Zr2OsPtSb2 (space group I-42d) | PBE | formation energy -0.79 eV per atom
BaNbO2(OH)3 (space group P1) | r2SCAN+rVV10 | shear modulus 38 GPa | Young's modulus 94 GPa